First-principles data

Sn7S8 (space group Fm-3m)
functional: r2SCAN+rVV10
density: 4.82 g/cm³
energy above competing phases: 103 meV/atom
cohesive energy: 3.68 eV/atom
states at Fermi level: 0.16 per eV per atom

BaCaSe (space group P4/nmm)
functional: r2SCAN
density: 3.56 g/cm³
cohesive energy: 3.76 eV/atom

As3P (space group R3m)
functional: r2SCAN
density: 4.63 g/cm³
cohesive energy: 2.95 eV/atom
states at Fermi level: 0.13 per eV per atom

Ta2NbS6 (space group P-31m)
functional: optB86b-vdW
density: 6.23 g/cm³
energy above competing phases: 22 meV/atom
states at Fermi level: 0.54 per eV per atom

Sr2IrH6 (space group Fm-3m)
functional: r2SCAN
density: 5.58 g/cm³
energy above competing phases: 10 meV/atom
cohesive energy: 3.43 eV/atom
states at Fermi level: 0.14 per eV per atom

Na7CdBC57 (space group P1)
functional: r2SCAN
density: 2.17 g/cm³
energy above competing phases: 38 meV/atom
cohesive energy: 6.78 eV/atom
states at Fermi level: 0.22 per eV per atom

TaSeS (space group P3m1)
functional: vdW-DF3-opt2
density: 7.99 g/cm³
energy above competing phases: 24 meV/atom
states at Fermi level: 0.53 per eV per atom

clinopyroxene zinc metasilicate (space group C2/c)
functional: r2SCAN+rVV10
density: 4.32 g/cm³
energy above competing phases: 14 meV/atom
cohesive energy: 5.51 eV/atom
observed: ZnSiO3 (ilmenite, R-3): density 5.253 g/cm³ (X-ray density, powder X-ray diffraction)

TiFeGe (space group P-62m)
functional: r2SCAN
density: 6.93 g/cm³
cohesive energy: 4.91 eV/atom
states at Fermi level: 0.51 per eV per atom

KGe2H (space group P6_3mc)
functional: r2SCAN
density: 3.52 g/cm³
energy above competing phases: 17 meV/atom
cohesive energy: 2.90 eV/atom

orthorhombic barium chloride
functional: r2SCAN
density: 3.89 g/cm³
energy above competing phases: -2876 meV/atom
cohesive energy: 4.49 eV/atom
observed: density 3.9 g/cm³ (given as relative density), cohesive energy 305.5 kcal/mol (experimental atomization energy per formula unit)

BaCdSbP (space group P4/nmm)
functional: r2SCAN+rVV10
density: 5.94 g/cm³
energy above competing phases: 35 meV/atom
cohesive energy: 3.26 eV/atom
states at Fermi level: 0.08 per eV per atom

YOs3B2 (space group P6/mmm)
functional: PBEsol
density: 14.35 g/cm³
states at Fermi level: 0.45 per eV per atom

PbTiO3 (lead titanate) (space group Amm2)
functional: r2SCAN+rVV10
density: 8.12 g/cm³
energy above competing phases: -36 meV/atom
cohesive energy: 5.91 eV/atom
observed: PbTiO3 (macedonite, tetragonal perovskite, P4mm): density 7.82 g/cm³

ScNbB4 (space group P6/mmm)
functional: r2SCAN
density: 5.27 g/cm³
cohesive energy: 6.81 eV/atom
states at Fermi level: 0.15 per eV per atom

α-TiPt
functional: r2SCAN
density: 13.04 g/cm³
energy above competing phases: 7 meV/atom
states at Fermi level: 0.75 per eV per atom

TaCuB4 (space group P6/mmm)
functional: r2SCAN
density: 8.80 g/cm³
energy above competing phases: 221 meV/atom
cohesive energy: 6.25 eV/atom
states at Fermi level: 0.24 per eV per atom

La3AgSiS7 (space group P6_3)
functional: r2SCAN
density: 4.65 g/cm³
energy above competing phases: -32 meV/atom
cohesive energy: 5.20 eV/atom

CdThSe3 (space group Cmcm)
functional: r2SCAN
density: 7.45 g/cm³
energy above competing phases: 31 meV/atom
cohesive energy: 4.41 eV/atom

Li2Ge3ON4 (space group Pca2_1)
functional: r2SCAN+rVV10
density: 4.63 g/cm³
energy above competing phases: 2 meV/atom
cohesive energy: 4.59 eV/atom

BaSrPd (space group R3), no spin
functional: r2SCAN+rVV10
density: 4.88 g/cm³
cohesive energy: 3.27 eV/atom
states at Fermi level: 0.397 per eV per atom

ZnBeTe2 (space group P-4m2)
functional: r2SCAN+rVV10
density: 5.43 g/cm³
energy above competing phases: 18 meV/atom
cohesive energy: 3.12 eV/atom

KCuO (space group Cmcm)
functional: rev-vdW-DF2
density: 3.07 g/cm³
energy above competing phases: 25 meV/atom
observed: KCuO (KAgO type, I-4m2): density 3.32 g/cm³ (X-ray density)

rock-salt NaF (space group Fm-3m)
functional: r2SCAN
density: 2.88 g/cm³
cohesive energy: 3.93 eV/atom
observed: density 2.78 g/cm³ (villiaumite), cohesive energy 3.95 eV per atom (six-coordinate structure)

CsSrPSeS3 (space group Pnma)
functional: r2SCAN+rVV10
density: 3.68 g/cm³
cohesive energy: 3.95 eV/atom

Pa4N6S (space group R-3m)
functional: r2SCAN
density: 10.25 g/cm³
energy above competing phases: -37 meV/atom
cohesive energy: 7.21 eV/atom

CaGa (space group Pm-3m)
functional: r2SCAN
density: 3.75 g/cm³
energy above competing phases: 59 meV/atom
cohesive energy: 2.94 eV/atom
states at Fermi level: 0.43 per eV per atom

Ba4N2HCl (space group P-3m1)
functional: r2SCAN+rVV10
density: 5.21 g/cm³
cohesive energy: 3.97 eV/atom

cubic sodium selenoantimonate (space group I-43m)
functional: r2SCAN
density: 3.99 g/cm³
energy above competing phases: -5 meV/atom
cohesive energy: 2.87 eV/atom

KNaH2 (space group Fd-3m)
functional: r2SCAN+rVV10
density: 1.51 g/cm³
cohesive energy: 1.95 eV/atom

BaSrS2 (space group R-3m)
functional: r2SCAN
density: 3.96 g/cm³
energy above competing phases: 13 meV/atom
cohesive energy: 4.87 eV/atom

NaMgBN2 (space group I-4m2)
functional: r2SCAN
density: 2.30 g/cm³
energy above competing phases: 161 meV/atom
cohesive energy: 4.50 eV/atom